Simulation summary

## adsorbate-free Co (0001) facet, surface Co atom (bonded to 9 Co, and to Cl and Si of the adsorbate; 0.1 Å above the adsorbate-free surface's top heavy atom; one of 2 alike) beside the adsorbed product of the step SiCl4 → SiCl3* + Cl*, adsorbate coverage of 1.19 per nm²
RPBE ΔSCF on r2SCAN+rVV10 geometries results
remark: its lab check passed, but had no case like this; the product may have lower forms; about the mean of a spin-split line
Co 2p3/2 core-level shift with respect to the substrate line: -0.18 eV